Computed values

We ran transition-state theory on r2SCAN+rVV10 (no better than guessing on published processes) on the initial uptake of bis(cyclopentadienyl)ruthenium with no inhibitor on Ru(0001) (bare) vs. amorphous HfO2 (bare) (precursor at 10 Pa) (remark: this method missed its lab check on sticking probabilities; first steps on ideal surfaces, not a film's selectivity; one patch of a glass that a learned potential made; this approach missed its lab check on selectivity; uptake on Ru(0001) may be too high; uptake on bare HfO2 is rough) and found that its log10 uptake-rate selectivity of Ru(0001) over bare HfO2 at 250 °C is 10.1.